DFT results

Compound & Case & Functional & Total net spin on aluminum atoms [electrons] & Total net spin on carbon atoms [electrons] & Total net spin on nitrogen atoms [electrons] & Total net spin on sulfur atoms [electrons] \\
\hline
aluminium nitride & S$_\text{N}$–C$_\text{N}$ center, q = +1, S = 1/2, approximate Cs symmetry & r2SCAN on HSE06 geometries & 0.13 & 0.63 & 0.17 & 0.08 \\